Calculated properties

diamond cubic Si (Fd-3m), interstitial Ge, charge +1, spin 1/2, about C3v symmetry, nucleus: Si with 4 Si at 2.35 to 2.36 Å, 4.51 Å from the atom with the most spin, mean of 3 alike by DD-PBE0 on HSE06 geometries (remark: this charge is never the stable one; probably depends on the cell's size; the isotropic part lacks core polarization) => Si-29 contact hyperfine constant -59.2 MHz, ²⁹Si anisotropic hyperfine parameter b (with A∥ = a + 2b) -1.20 MHz
alpha-quartz SiO2 (P3221), interstitial O, charge +1, spin 1/2, about C1 symmetry, nucleus: Si with 4 O at 1.58 to 1.77 Å, 2.65 Å from the atom with the most spin by PBEsol on HSE06 geometries (remark: the isotropic part lacks core polarization) => Si-29 contact hyperfine constant 12.7 MHz, ²⁹Si anisotropic hyperfine parameter b (with A∥ = a + 2b) -0.56 MHz